Computed values

Calculations on V₃BO₆ in Pnma with r²SCAN+U yield a shear modulus μ of 102 GPa and a Young's modulus of elasticity of 262 GPa.

Experimentally, AlPO4 (α-quartz type, P3121) has a shear modulus of 33.02 GPa (298 K, Hill average from single-crystal constants, ultrasonic pulse). Calculations on AlPO4 in C2 with r²SCAN+rVV10 yield a shear modulus μ of 14 GPa and a Young's modulus of elasticity of 29 GPa.

With r²SCAN+rVV10, we obtain for the sodium bismuth vanadium oxide NaBi₂VO₆ in Cc a shear modulus μ of 22 GPa and a Young's modulus of elasticity of 59 GPa.

With r²SCAN, we obtain for the titanium zinc nitride Ti₄ZnN₂ in Cmcm a shear modulus μ of 124 GPa and a Young's modulus of elasticity of 306 GPa.

Calculations on the protactinium nickel carbide Pa₂NiC₂ in I4/mmm with r²SCAN yield a shear modulus μ of 67 GPa and a Young's modulus of elasticity of 177 GPa.

Calculations on ordered NiSb₀.₂₅As₀.₇₅ in Pmmn with PBEsol yield a shear modulus μ of 52 GPa and a Young's modulus of elasticity of 139 GPa.

With r²SCAN+U, we obtain for CoFe₂ScIn₂AlO₁₀ in R3m a shear modulus μ of 72 GPa and a Young's modulus of elasticity of 192 GPa.

Calculations on the Hf-Nb-Fe-Rh compound HfNbFe₃Rh in P6₃mc with r²SCAN yield a shear modulus μ of 70 GPa and a Young's modulus of elasticity of 185 GPa.